Calculated properties

Within PBE, a 2D slab of Mo1 S2 Te2 W1 is found to have an energy of mixing from WMoTe4 and WMoS4 as such sheets of 11.01 meV/atom.

A 2D slab of Mo1 S3 Te1 W1 was studied in PBE, where its energy of mixing from WMoTe4 and WMoS4 as such sheets equals -38.98 meV/atom.